ordered WVS3.5Se0.5 (space group Cm, No. 8), neutral W monovacancy (next to 5 S and 1 Se), 24-atom cell, from the pure elements by rVV10 (remark: doubtful: it relaxed to a cell whose proportions differ from the given one's by over 8%) -> E_f 4.89 eV
Al7As6Sb (space group R3m, No. 160), neutral interstitial H, 42-atom cell, from the pure elements by DFT-PBEsol -> E_f 1.17 eV
ordered Mg0.75Cd0.25Se (space group P-43m, No. 215), neutral Cd monovacancy, 32-atom cell, from the pure elements by AM05 (remark: doubtful: it includes the strain energy of another functional's geometry) -> E_f 3.96 eV
ordered Ga0.25Al0.75N (space group I-42m, No. 121), neutral Al monovacancy (site 1 of 2), 40-atom cell, from the pure elements by DFT (r2SCAN) -> E_f 9.43 eV
AgAl2Cu3 (space group P3m1, No. 156), neutral Ag monovacancy, 54-atom cell, from the pure elements by DFT (LDA) (remark: doubtful: it includes the strain energy of another functional's geometry) -> E_f 1.08 eV
AlGaS3 (space group R32, No. 155), neutral Al interstitial, 70-atom cell, from the pure elements by r²SCAN+D3(BJ) (remark: doubtful: it includes the strain energy of another functional's geometry) -> E_f 1.49 eV
FeB-type HfSi, neutral Si interstitial, 32-atom cell, Si-rich by PET-MAD-S 1.6 (machine-learned potential) -> E_f 4.24 eV
ordered In0.75Ga0.25P0.75Sb0.25 (space group Amm2, No. 38), neutral P antisite on the Ga site, 32-atom cell, from the pure elements by hybrid DFT (HSE06) (remark: doubtful: it includes the strain energy of another functional's geometry) -> E_f 2.61 eV